Simulation summary

Ca2Pt2Ge in Immm by r2SCAN => formation energy per atom -1.00 eV atom⁻¹
Mg5Ag3Sb in P63/mcm by r2SCAN => formation energy per atom -0.08 eV atom⁻¹
NaPF6 in Fm-3m by r²SCAN+rVV10 => formation energy per atom -2.98 eV atom⁻¹
Hg3Ga in Pm-3m by r2SCAN => formation energy per atom 0.11 eV atom⁻¹
AgMoO2(AsO4) in P212121 by r2SCAN => formation energy per atom -1.44 eV atom⁻¹
TiOF (titanium(III) oxyfluoride) in P21/c, spin-restricted by r²SCAN+rVV10 => formation energy per atom -3.40 eV atom⁻¹
Bi2TaNbO8 in C2 by r²SCAN+rVV10 => formation energy per atom -2.39 eV atom⁻¹
potarite (PdHg) in P4/mmm by r²SCAN+rVV10 => formation energy per atom -0.26 eV atom⁻¹; vs observed: formation enthalpy = -11.3 kcal/mol
AcCuTl in P-6m2 by PBE => formation energy per atom -0.22 eV atom⁻¹
ZrPtAl in P-62m by r2SCAN => formation energy per atom -1.14 eV atom⁻¹
LiRe2 in P63/mmc by r2SCAN => formation energy per atom 0.24 eV atom⁻¹
YbRhIn5 in P4/mmm by r2SCAN => formation energy per atom -0.52 eV atom⁻¹
Ba7Mg26P7 in P4/mmm by r2SCAN => formation energy per atom -0.36 eV atom⁻¹
Ac2Cu2Se in R-3m by r2SCAN => formation energy per atom -0.96 eV atom⁻¹
Ba2TiWS6 in P-3m1 by r²SCAN+rVV10 => formation energy per atom -1.68 eV atom⁻¹
Na4BeAs2 in R-3m by r2SCAN => formation energy per atom -0.53 eV atom⁻¹
KBr2Cl in P21/m by r2SCAN => formation energy per atom -1.12 eV atom⁻¹
InOF (indium oxide fluoride) in Fddd by r²SCAN+rVV10 => formation energy per atom -2.36 eV atom⁻¹
LaRuPtSi2 in I-4m2 by r2SCAN => formation energy per atom -1.04 eV atom⁻¹
Na2MgP in P4/nmm by PBEsol => formation energy per atom -0.42 eV atom⁻¹
Cs2PoSeS in Imm2 by r2SCAN => formation energy per atom -1.01 eV atom⁻¹
TiCo2Zn in Fm-3m by r2SCAN => formation energy per atom -0.29 eV atom⁻¹
K2ThMo3O12 in C2/c by r2SCAN => formation energy per atom -2.57 eV atom⁻¹
ordered Fe3Ge0.5Si0.5 in Fm-3m by r2SCAN => formation energy per atom -0.14 eV atom⁻¹